| Compound | Symmetry | Theory | Shear modulus [GPa] | Young's modulus [GPa] |
|---|---|---|---|---|
| Pd5Hg2In | I4/mmm | DFT-r2SCAN | 41 | 113 |
| B2 ScRh | Pm-3m | DFT-r2SCAN | 65 | 171 |
| MgMnSi (magnesium manganese silicide) | No. 129 | DFT-r2SCAN | 48 | 118 |
| Nb$_2$VC$_2$ (niobium vanadium carbide) | No. 12 | DFT-r2SCAN | 139 | 347 |
| BaSiO3 | R-3m | DFT-r2SCAN | 95 | 236 |
| Y$_3$VO$_6$ (yttrium vanadium oxide) | No. 36 | DFT-r2SCAN | 63 | 165 |
| Li$_3$AgGe (lithium silver germanide) | No. 63 | r2SCAN+rVV10 | 23 | 60 |
| NiGeF$_6$ | No. 148 | DFT-r2SCAN | 41 | 93 |
| Y$_6$C$_3$Te$_2$ | No. 12 | DFT-r2SCAN | 48 | 119 |
| CdSeO$_3$ | No. 62 | r2SCAN+rVV10 | 34 | 89 |
| Th3P4-type La$_3$Se$_4$ | - | DFT-PBEsol | 33 | 86 |
| Sc$_2$CdN (scandium cadmium nitride) | No. 63 | DFT-r2SCAN | 59 | 149 |
| MgV$_5$O$_{10}$ (magnesium vanadium oxide) | No. 1 | r2SCAN+U | 76 | 195 |
| HfAs$_2$ (hafnium arsenide) | No. 62 | r2SCAN+rVV10 | 83 | 204 |
| Na2PdH2 | I4/mmm | r2SCAN+rVV10 | 21 | 51 |
| Nb-Ir compound NbIr$_2$ | No. 141 | DFT-r2SCAN | 147 | 381 |